When an O atom (bonded to 2 In and 1 Ga at 1.90 to 2.20 Å) in low-density amorphous structure of InGaZnO₄ at 4.75 grams per cubic centimetre (defect-free, quenched sample 8) is calculated with DFT-r2SCAN (remark: such values missed their lab check; a learned potential made the glass), the quadrupole coupling C_Q of ¹⁷O is 5.26 MHz and the field-gradient asymmetry η is 0.66.

When an O atom (bonded to 1 Ga and 2 Zn; 2.00 Å from the defect) at interstitial H (charge +1; as a hydroxyl; nearest metals Ga at 2.5 Å, In at 2.6 Å, Zn at 2.7 Å, Ga at 2.9 Å and Ga at 3.3 Å) in amorphous In-Ga-Zn-O (In:Ga:Zn = 1:3:2) is calculated with HSE06 on r2SCAN geometries (remark: such values missed their lab check; a learned potential made the glass), the quadrupole coupling C_Q of ¹⁷O is 3.40 MHz.